Simulation summary

We ran DFT (r2SCAN) on Ag₆S₂F (C2/m, No. 12) and found that its silver 4d density of states at the Fermi energy per eV per silver atom is 0.031, its sulfur 3p density of states at the Fermi energy per eV per sulfur atom is 0.24 and its fluorine 2p density of states at the Fermi energy per eV per fluorine atom is 0.013.

We ran DFT (r2SCAN) on Zr₅SnSi₂ (I4/mcm, No. 140) and found that its zirconium 4d density of states at the Fermi energy per eV per zirconium atom is 1.09, its tin 5s density of states at the Fermi energy per eV per tin atom is 0.013, its tin 5p density of states at the Fermi energy per eV per tin atom is 0.14 and its silicon 3p density of states at the Fermi energy per eV per silicon atom is 0.14.

We ran DFT (r2SCAN) on W₅CrIr₆ (Immm, No. 71) and found that its tungsten 5d density of states at the Fermi energy per eV per tungsten atom is 0.46, its chromium 3d density of states at the Fermi energy per eV per chromium atom is 0.81 and its iridium 5d density of states at the Fermi energy per eV per iridium atom is 0.28.

We ran DFT (r2SCAN) on La2CuN (Cmcm) and found that its lanthanum 5d density of states at the Fermi energy per eV per lanthanum atom is 0.90, its lanthanum 4f density of states at the Fermi energy per eV per lanthanum atom is 0.10, its copper 3d density of states at the Fermi energy per eV per copper atom is 0.10 and its nitrogen 2p density of states at the Fermi energy per eV per nitrogen atom is 0.12.

We ran DFT (r2SCAN) on Y₃Ru₄Ga₄ (I4̄3m, No. 217) and found that its yttrium 4d density of states at the Fermi energy per eV per yttrium atom is 0.65, its ruthenium 4d density of states at the Fermi energy per eV per ruthenium atom is 0.86, its gallium 4s density of states at the Fermi energy per eV per gallium atom is 0.023 and its gallium 4p density of states at the Fermi energy per eV per gallium atom is 0.39.

When Ni4Al3Ge (R3) is calculated with DFT (r2SCAN), the nickel 3d density of states at the Fermi energy per eV per nickel atom is 0.27, the aluminum 3p density of states at the Fermi energy per eV per aluminum atom is 0.16, the germanium 4s density of states at the Fermi energy per eV per germanium atom is 0.027 and the germanium 4p density of states at the Fermi energy per eV per germanium atom is 0.16.

We ran DFT (r2SCAN) on BaFe2H6 (P6/mmm) and found that its barium 5d density of states at the Fermi energy per eV per barium atom is 0.19, its iron 3d density of states at the Fermi energy per eV per iron atom is 0.50 and its hydrogen 1s density of states at the Fermi energy per eV per hydrogen atom is 0.026.

We ran r²SCAN+rVV10 on Ba₂GeTe₅ (Pnma, No. 62) and found that its barium 5d density of states at the Fermi energy per eV per barium atom is 0.046, its germanium 4s density of states at the Fermi energy per eV per germanium atom is 0.21, its germanium 4p density of states at the Fermi energy per eV per germanium atom is 0.043, its tellurium 5s density of states at the Fermi energy per eV per tellurium atom is 0.004 and its tellurium 5p density of states at the Fermi energy per eV per tellurium atom is 0.13.

When La₅Sc₄ (I4/mmm, No. 139) is calculated with DFT (r2SCAN), the lanthanum 5d density of states at the Fermi energy per eV per lanthanum atom is 1.20, the lanthanum 4f density of states at the Fermi energy per eV per lanthanum atom is 0.16 and the scandium 3d density of states at the Fermi energy per eV per scandium atom is 1.06.

When LaIr₄In (F4̄3m, No. 216) is calculated with DFT (r2SCAN), the lanthanum 5d density of states at the Fermi energy per eV per lanthanum atom is 0.45, the lanthanum 4f density of states at the Fermi energy per eV per lanthanum atom is 0.092, the iridium 5d density of states at the Fermi energy per eV per iridium atom is 1.42, the indium 5s density of states at the Fermi energy per eV per indium atom is 0.19 and the indium 5p density of states at the Fermi energy per eV per indium atom is 0.15.

We ran DFT (r2SCAN) on Sc₁₂HfAl₃ (P4/mmm, No. 123) and found that its scandium 3d density of states at the Fermi energy per eV per scandium atom is 0.75, its hafnium 5d density of states at the Fermi energy per eV per hafnium atom is 1.22 and its aluminum 3p density of states at the Fermi energy per eV per aluminum atom is 0.16.

We ran DFT (r2SCAN) on Sc3MgZr2 (P4/mmm) and found that its scandium 3d density of states at the Fermi energy per eV per scandium atom is 0.93 and its zirconium 4d density of states at the Fermi energy per eV per zirconium atom is 1.13.

When BaGaAl (Cm, No. 8) is calculated with DFT (r2SCAN), the barium 5d density of states at the Fermi energy per eV per barium atom is 0.54, the gallium 4s density of states at the Fermi energy per eV per gallium atom is 0.023, the gallium 4p density of states at the Fermi energy per eV per gallium atom is 0.37 and the aluminum 3p density of states at the Fermi energy per eV per aluminum atom is 0.38.

When YAg2 (I4/mmm) is calculated with DFT (r2SCAN), the yttrium 4d density of states at the Fermi energy per eV per yttrium atom is 0.66 and the silver 4d density of states at the Fermi energy per eV per silver atom is 0.024.

When La₅Ir₂Cu (I4/mcm, No. 140) is calculated with DFT (r2SCAN), the lanthanum 5d density of states at the Fermi energy per eV per lanthanum atom is 1.23, the lanthanum 4f density of states at the Fermi energy per eV per lanthanum atom is 0.13, the iridium 5d density of states at the Fermi energy per eV per iridium atom is 0.28 and the copper 3d density of states at the Fermi energy per eV per copper atom is 0.085.

We ran DFT (r2SCAN) on Ba3Pd3Zn (C2/m) and found that its barium 5d density of states at the Fermi energy per eV per barium atom is 0.41, its palladium 4d density of states at the Fermi energy per eV per palladium atom is 0.080 and its zinc 3d density of states at the Fermi energy per eV per zinc atom is 0.004.

When CuGaCr₄Se₈ (F4̄3m, No. 216) is calculated with DFT (r2SCAN), the copper 3d density of states at the Fermi energy per eV per copper atom is 0.024, the gallium 4s density of states at the Fermi energy per eV per gallium atom is 0.00, the gallium 4p density of states at the Fermi energy per eV per gallium atom is 0.001, the chromium 3d density of states at the Fermi energy per eV per chromium atom is 0.006 and the selenium 4p density of states at the Fermi energy per eV per selenium atom is 0.014.

We ran DFT (r2SCAN) on TiCoPdAl (F4̄3m, No. 216) and found that its titanium 3d density of states at the Fermi energy per eV per titanium atom is 0.75, its cobalt 3d density of states at the Fermi energy per eV per cobalt atom is 0.27, its palladium 4d density of states at the Fermi energy per eV per palladium atom is 0.20 and its aluminum 3p density of states at the Fermi energy per eV per aluminum atom is 0.20.

When PrMn₄Al₈ (I4/mmm, No. 139) is calculated with DFT (r2SCAN), the praseodymium 5d density of states at the Fermi energy per eV per praseodymium atom is 0.31, the manganese 3d density of states at the Fermi energy per eV per manganese atom is 0.54 and the aluminum 3p density of states at the Fermi energy per eV per aluminum atom is 0.14.

We ran DFT (r2SCAN) on ScRh6Sb4 (P-6m2) and found that its scandium 3d density of states at the Fermi energy per eV per scandium atom is 0.81, its rhodium 4d density of states at the Fermi energy per eV per rhodium atom is 0.63, its antimony 5s density of states at the Fermi energy per eV per antimony atom is 0.020 and its antimony 5p density of states at the Fermi energy per eV per antimony atom is 0.27.

When MgFe2B4 (Immm) is calculated with DFT (r2SCAN), the iron 3d density of states at the Fermi energy per eV per iron atom is 0.65 and the boron 2p density of states at the Fermi energy per eV per boron atom is 0.094.

We ran DFT (r2SCAN) on Ti5MoGa3 (P63/mcm) and found that its titanium 3d density of states at the Fermi energy per eV per titanium atom is 0.88, its molybdenum 4d density of states at the Fermi energy per eV per molybdenum atom is 0.51, its gallium 4s density of states at the Fermi energy per eV per gallium atom is 0.015 and its gallium 4p density of states at the Fermi energy per eV per gallium atom is 0.13.

When NbW₂Se₂S₄ (R3m, No. 160) is calculated with r²SCAN+rVV10, the niobium 4d density of states at the Fermi energy per eV per niobium atom is 0.27, the tungsten 5d density of states at the Fermi energy per eV per tungsten atom is 0.034, the selenium 4p density of states at the Fermi energy per eV per selenium atom is 0.050 and the sulfur 3p density of states at the Fermi energy per eV per sulfur atom is 0.009.

We ran r²SCAN+rVV10 on BaAuSe₂ (P4mm, No. 99) and found that its barium 5d density of states at the Fermi energy per eV per barium atom is 0.023, its gold 5d density of states at the Fermi energy per eV per gold atom is 0.12 and its selenium 4p density of states at the Fermi energy per eV per selenium atom is 0.25.

When SmPdSn (Pnma, No. 62) is calculated with DFT (r2SCAN), the samarium 5d density of states at the Fermi energy per eV per samarium atom is 0.67, the palladium 4d density of states at the Fermi energy per eV per palladium atom is 0.27, the tin 5s density of states at the Fermi energy per eV per tin atom is 0.028 and the tin 5p density of states at the Fermi energy per eV per tin atom is 0.55.

When BaSr₉Ca₂ (P4/mmm, No. 123) is calculated with DFT (r2SCAN), the barium 5d density of states at the Fermi energy per eV per barium atom is 1.01, the strontium 4d density of states at the Fermi energy per eV per strontium atom is 0.61 and the calcium 3d density of states at the Fermi energy per eV per calcium atom is 0.33.

When Gd₉Bi₅O₅ (P4/n, No. 85) is calculated with DFT (r2SCAN), the gadolinium 5d density of states at the Fermi energy per eV per gadolinium atom is 0.45, the gadolinium 4f density of states at the Fermi energy per eV per gadolinium atom is 0.082, the bismuth 6s density of states at the Fermi energy per eV per bismuth atom is 0.005, the bismuth 6p density of states at the Fermi energy per eV per bismuth atom is 0.069 and the oxygen 2p density of states at the Fermi energy per eV per oxygen atom is 0.022.

When BaCaAu5Si2 (P4/mmm) is calculated with DFT (r2SCAN), the barium 5d density of states at the Fermi energy per eV per barium atom is 0.49, the calcium 3d density of states at the Fermi energy per eV per calcium atom is 0.23, the gold 5d density of states at the Fermi energy per eV per gold atom is 0.034 and the silicon 3p density of states at the Fermi energy per eV per silicon atom is 0.22.

We ran DFT (r2SCAN) on Ni2Au2In (Imma) and found that its nickel 3d density of states at the Fermi energy per eV per nickel atom is 0.70, its gold 5d density of states at the Fermi energy per eV per gold atom is 0.10, its indium 5s density of states at the Fermi energy per eV per indium atom is 0.079 and its indium 5p density of states at the Fermi energy per eV per indium atom is 0.32.

We ran DFT (r2SCAN) on BaIr₂In₈ (C2/m, No. 12) and found that its barium 5d density of states at the Fermi energy per eV per barium atom is 0.42, its iridium 5d density of states at the Fermi energy per eV per iridium atom is 0.44, its indium 5s density of states at the Fermi energy per eV per indium atom is 0.036 and its indium 5p density of states at the Fermi energy per eV per indium atom is 0.21.

When Zr₃RuRh₂Ga₃ (P6̄2m, No. 189) is calculated with DFT (r2SCAN), the zirconium 4d density of states at the Fermi energy per eV per zirconium atom is 0.73, the ruthenium 4d density of states at the Fermi energy per eV per ruthenium atom is 0.36, the rhodium 4d density of states at the Fermi energy per eV per rhodium atom is 0.34, the gallium 4s density of states at the Fermi energy per eV per gallium atom is 0.014 and the gallium 4p density of states at the Fermi energy per eV per gallium atom is 0.44.

We ran DFT (r2SCAN) on Cr3Pd12Al (P4/mmm) and found that its chromium 3d density of states at the Fermi energy per eV per chromium atom is 1.60, its palladium 4d density of states at the Fermi energy per eV per palladium atom is 1.02 and its aluminum 3p density of states at the Fermi energy per eV per aluminum atom is 0.18.